## alpha-quartz silicon(IV) oxide, Irᵢ, charge +2, spin 1/2, about C1 symmetry, nucleus: O with 2 Si at 1.63 to 1.66 Å and 1 Ir at 2.47 Å, 2.47 Å from the atom with the most spin
r2SCAN on HSE06 geometries results
remark: the sign means little, as η is near 1
quadrupole coupling eQVzz/h of ¹⁷O: 4.56 MHz

## zircon-type hafnium(IV) silicate, Al(Si)–Ti(Hf) center, charge +1, spin 1, about C1 symmetry, nucleus: O with 1 Si at 1.65 Å, 1 Hf at 2.18 Å and 1 Ti at 2.29 Å, 4.03 Å from the atom with the most spin
hybrid DFT (HSE06) results
remark: the sign means little, as η is near 1
quadrupole coupling eQVzz/h of ¹⁷O: 4.02 MHz
field-gradient asymmetry η: 0.98